BaSrMgMoO6 in F-43m by DFT-PBEsol (remark: doubtful: the cell and its end members may not have kept one structure) => energy of mixing from Ba2MgMoO6 and Sr2MgMoO6 in the Fm-3m structure 5.694 meV/atom